Formula, Method, Remark, "lg(k_upper / s⁻¹) at 300 °C, 100 Pa of N2"
gas-phase reaction Al(CH3CH(CH2)CH3)Br2 → AlBr2 + CH3CH(CH2)CH3, a collision-limit estimate on CCSD(T)//PBE0-D3(BJ) with Lindemann falloff, not checked against measurements, -10.4